{"formula": "NaNi3O6", "sg": "C2/m, No. 12", "xc": "r2SCAN", "energy of formation [eV per atom]": -1.18}